Calculated properties

r2SCAN+rVV10 gives MoS2 (P6_3/mmc) (polytype 2H, tensile axis [2-1-10], other σij = 0) a gap between the layers (at 12.5% tensile strain) of 3.064 Å and a gap between the layers (at 15% tensile strain) of 3.053 Å.